Computed values

[r2SCAN] CsTe2Ti in No. 166, spin-unpolarized: cell volume per atom = 33 Å3/atom
[r2SCAN+rVV10] LiMnP in P4222: cell volume per atom = 16 Å3/atom